First-principles data

[r²SCAN+rVV10] Tl2Mn2InSe6 (space group C2/m): main component V_zz of the EFG tensor at In = 1.53 ×10²¹ V/m², asymmetry parameter η of the In EFG tensor = 0.89, magnitude of C_Q(In) = 28.6 MHz, frequency of the uppermost In NQR line = 4.44 MHz
[DFT-r2SCAN] Ti4Ru5In (space group P4/mmm, tetragonal): main component V_zz of the EFG tensor at In = -3.27 ×10²¹ V/m², asymmetry parameter η of the In EFG tensor = 0.00, magnitude of C_Q(In) = 60.9 MHz, frequency of the uppermost In NQR line = 10.2 MHz
[r²SCAN+rVV10] LiTl2AsI6 (space group R3, rhombohedral): main component V_zz of the EFG tensor at Li = 0.012 ×10²¹ V/m², asymmetry parameter η of the Li EFG tensor = 0.00, magnitude of C_Q(Li) = 0.012 MHz, frequency of the uppermost Li NQR line = 0.006 MHz, main component V_zz of the EFG tensor at As = -0.47 ×10²¹ V/m², asymmetry parameter η of the As EFG tensor = 0.00
[r²SCAN+rVV10] Na2CdGe2Se6 (space group Cc, monoclinic): main component V_zz of the EFG tensor at Cd = -2.52 ×10²¹ V/m², asymmetry parameter η of the Cd EFG tensor = 0.18
[DFT-r2SCAN] Cu2(SO4)3 (space group R-3): main component V_zz of the EFG tensor at S = 0.97 ×10²¹ V/m², asymmetry parameter η of the S EFG tensor = 0.44, magnitude of C_Q(S) = 1.63 MHz, frequency of the uppermost S NQR line = 0.839 MHz
[DFT-r2SCAN] SrGeO3 (space group C2/c, monoclinic): main component V_zz of the EFG tensor at Ge = -13.2 ×10²¹ V/m², asymmetry parameter η of the Ge EFG tensor = 0.56, magnitude of C_Q(Ge) = 62.7 MHz, frequency of the uppermost Ge NQR line = 10.2 MHz
[DFT-r2SCAN] Y3TiGa12 (space group P4/mmm, tetragonal): main component V_zz of the EFG tensor at Ti = -2.32 ×10²¹ V/m², asymmetry parameter η of the Ti EFG tensor = 0.00, magnitude of C_Q(Ti) = 13.8 MHz, frequency of the uppermost Ti NQR line = 2.97 MHz
[DFT-r2SCAN] Sr2YAgS4 (space group P2/m, monoclinic): main component V_zz of the EFG tensor at Ag = 3.58 ×10²¹ V/m², asymmetry parameter η of the Ag EFG tensor = 0.01, main component V_zz of the EFG tensor at Y = -3.86 ×10²¹ V/m², asymmetry parameter η of the Y EFG tensor = 0.61